Simulation summary

FeCoPt2O6 (Cmmm) | vdW-DF (remark: doubtful: it includes the strain energy of another functional's geometry) | enthalpy of mixing ΔH_mix from the Cmmm end members CoPtO3 and FePtO3: -20.58 meV atom⁻¹